- BaCoP<sub>2</sub>V in I-4m2, external pressure of 6 GPa: GGA-PBEsol mean density of states in a window of roughly ±0.2 eV centred on E<sub>F</sub> 0.887 states/eV per atom, near-E<sub>F</sub> spin polarization 25.26 %, maximum local spin moment 0.279 μB
- Cd<sub>2</sub>S<sub>3</sub>Sn in Immm: GGA-PBEsol lowest optical phonon frequency at Γ (imaginary shown as negative) 54.18 cm^-1
- B<sub>3</sub>N<sub>4</sub>Sb in Cm: GFN1-xTB (tight binding) mean density of states in a window of roughly ±0.2 eV centred on E<sub>F</sub> 0.195 states/eV per atom
- Al<sub>4</sub>CuIr<sub>5</sub> in P4/mmm: MACE-MPA-0 (machine-learned potential) volume per atom 14 Å³/atom
- Ge<sub>10</sub>PbSn<sub>5</sub> in P3m1, biaxial ε<sub>∥</sub> = -1%, (0001) plane: r²SCAN (0001) out-of-plane strain 0.440 %
- Ag<sub>2</sub>HfRh<sub>4</sub>Si in P4/mmm, in the HfRh<sub>4</sub>Zn<sub>2</sub>Si lattice: r²SCAN average nearest-neighbor distance 2.593 Å, mean radius of the first coordination shell around the silver site 2.739 Å
- K<sub>2</sub>PdSe<sub>2</sub> in Cmc2<sub>1</sub>: GGA-PBEsol calculated bandgap energy 1.0 eV
- AgAuLiTaTe<sub>4</sub> in P222: r²SCAN volume per atom 33 Å³/atom
- CoIn<sub>8</sub>La<sub>2</sub> in P4/mmm: PET-OMat-S (machine-learned potential) lowest optical phonon frequency at Γ (imaginary shown as negative) 43.68 cm^-1
- TaV2MoO6 in R3, +0.8% biaxial strain in the (0001) plane: GGA-PBEsol (remark: doubtful: the cells may differ in a second way, such as a distortion that only some of them made, so their differences needn't come from the stated change) magnetic moment per atom 0.3 μ_B/atom
- Au<sub>15</sub>Pt in P-6m2: EAM (force field) (remark: without LO-TO splitting) highest phonon wavenumber at q = 0 (without LO–TO splitting) 126 cm^-1
- Al<sub>2</sub>IrMg<sub>4</sub>Pt in P-6m2, external pressure of 6 GPa: GGA-PBEsol volume per atom 17 Å³/atom